Computed values

GaAlAsSb [Pmm2, orthorhombic], lattice fixed to that of GaAlPSb by PBEsol => calculated direct band gap 0.404 eV
Lu4ZrO4Se4 [C2/m] by r2SCAN => calculated direct band gap 1.044 eV
LaYO₃ [P3̄m1, trigonal], (0001) biaxial strain, ε = +1.2% by HSE06@PBE => calculated direct band gap 5.770 eV
GeSiO₄ [Cmmm, orthorhombic], uniaxially strained by +1% along [100] by HSE06@PBE => calculated direct band gap 4.578 eV
Ge₃Pb₅O₈ [Imm2, orthorhombic] by HSE06 => calculated direct band gap 1.712 eV
HfSiO₄ [Cmmm, orthorhombic], (001) biaxial strain, ε = -3% by WC => calculated direct band gap 1.969 eV
NbS₂Cl₂ [C2/m, monoclinic], uniaxially strained by -2.4% along [001] by HSE06@PBE => calculated direct band gap 2.250 eV
KInH₂O₂ [Pm, monoclinic] by r2SCAN => calculated direct band gap 0.442 eV